Simulation summary

Ni2Sc2Si [Immm, #71]; GGA-PBEsol (remark: without LO-TO splitting); highest phonon wavenumber at q = 0 (without LO–TO splitting): 389 cm^-1
hafnium oxide (HfO2) [Pmn21, #31], (010) face, 10.2 Å film; r²SCAN-L; CBM depth below vacuum: 3.83 eV [measured: HfO2 (phase not stated): electron affinity = 2.5 eV]
Hf2Se10V2Zr [C2/m, #12], 2D form, 2 layers; rVV10 (remark: doubtful); spin polarization near the Fermi level: 78.04 %
BaRuCoO5 [C2/c], (110) surface, 10.4 Å film; GGA-PBEsol (remark: doubtful); DOS within ~0.2 eV of E_F: 0.663 states/eV per atom; spin polarization near the Fermi level: -21.15 %; highest spin moment of any atom: 2.200 μB